{"compound": "bare (1̄11) surface of monoclinic HfO₂", "system": "Cl atom (in Cl5W; bonded to W; Cl-W 2.26 Å; one of 2 alike) of reacted WCl6 (split into Cl5W (on Hf and O) and Cl (on Hf)), adsorbate coverage of 0.76 per nm²", "method": "r2SCAN ΔSCF on r2SCAN+rVV10 geometries", "remark": "not checked against measurements; other products may be lower; less sure, as electrons probably drifted into a level that the hole pulls down", "core-level Cl 2p3/2 binding-energy shift (relative to Cl bonded to W in gaseous WCl6) [eV]": -1.15, "final-state (screening) part of the Cl 2p3/2 shift (relative to Cl bonded to W in gaseous WCl6) [eV]": -0.95}
{"compound": "bare alpha-Al₂O₃ (0001)", "system": "Cl atom (in BCl2; bonded to B, and to Al of the surface) of the adsorbed product of the step BCl3 → BCl2* + Cl*, adsorbate coverage of 0.73 per nm²", "method": "HSE06 ΔSCF on r2SCAN+rVV10 geometries", "remark": "not checked against measurements; the product may have lower forms", "core-level Cl 2p3/2 binding-energy shift (relative to Cl bonded to B in gaseous BCl3) [eV]": 0.12}
{"compound": "fluorinated w-ZnO(101̄0), 11.9 F nm⁻²", "system": "Cl atom (in Cl2HSi; bonded to Si; Cl-Si 2.07 Å) of reacted SiHCl3 (split into Cl2HSi (on O) and Cl (on Zn)), adsorbate coverage of 0.75 per nm²", "method": "HSE06 ΔSCF on r2SCAN+rVV10 geometries", "remark": "not checked against measurements; the surface is metastable, as it has a lower form; other products may be lower", "core-level Cl 2p3/2 binding-energy shift (relative to Cl bonded to Si in gaseous SiHCl3) [eV]": 0.51}